Simulation summary

PET-OMAD-S (machine-learned potential) run on CsCl-type TaMo(1 1 0), 9.0 Å film finished: surface energy σ = 2.89 J/m^2
HSE06@PBE run on NaInOS [Pmm2, #25], neutral In-on-Na antisite (In(Na)), 32-atom cell finished: calculated largest energy gap near the Fermi level = 1.052 eV, calculated HOMO-LUMO gap = 1.052 eV